| Formula | Space group | Case | Method | Remark | Mean radial displacement of the defect's first coordination shell (positive outward) [Å] | Maximum host-atom displacement [Å] |
|---|---|---|---|---|---|---|
| tetragonal Au₂PdCr | P4/mmm, No. 123 | neutral Pd vacancy defect, cell size N_atoms = 32 | GGA-PBEsol | - | -0.026 | 0.036 |
| tetragonal Co₂RhHf₃ | P4/mmm, No. 123 | neutral Co antisite on the Hf site (8-fold site), cell size N_atoms = 24 | r²SCAN | - | 0.015 | 0.161 |
| hexagonal SnIn₂Ni₆Sb | P6̄m2, No. 187 | neutral Sb antisite on the In site, cell size N_atoms = 30 | r²SCAN | - | -0.061 | 0.094 |
| YV4Fe8 | I4/mmm | neutral Fe vacancy (site 2 of 2), 26-atom cell | GGA-PBEsol | doubtful | -0.004 | 0.090 |
| rhombohedral ordered In₀.₈₇₅Ga₀.₁₂₅As₀.₆₂₅Sb₀.₃₇₅ | R3m, No. 160 | neutral In antisite on the As site (site 2 of 5), cell size N_atoms = 48 | r²SCAN | - | 0.099 | 0.185 |
| monoclinic SnMnCa₂Se₄ | P2/m, No. 10 | neutral Sn antisite on the Se site (next to 3 Ca, 1 Mn and 2 Sn), cell size N_atoms = 32 | r²SCAN | - | 0.055 | 0.137 |
| rhombohedral Al₅Mn₂ | R3̄m, No. 166 | neutral Mn vacancy defect, cell size N_atoms = 28 | GGA-PBEsol | - | -0.029 | 0.339 |
| tetragonal TaTiHf₂N | P4/mmm, No. 123 | neutral Ta antisite on the Ti site, cell size N_atoms = 30 | r²SCAN | - | 0.049 | 0.049 |